Computed values

an N vacancy near the interface of pseudomorphic Al0.5Ga0.5N on GaN(0001), 4.2 Å into the GaN from interface 1, the Ga face, (0001), of GaN against Al0.5Ga0.5N, at a site bonded to 4 Ga by HSE06 (remark: one site in one model; this method missed its lab check) => vertical level above valence band of GaN (charge +1 to 0) 3.76 eV, relaxation energy after the vertical transition (charge +1 to 0) 0.66 eV, vertical level above valence band of GaN (charge 0 to +1) 2.29 eV, relaxation energy after the vertical transition (charge 0 to +1) 0.82 eV, mass-weighted displacement ΔQ between the charge states (+1/0) 3.2 amu^½ Å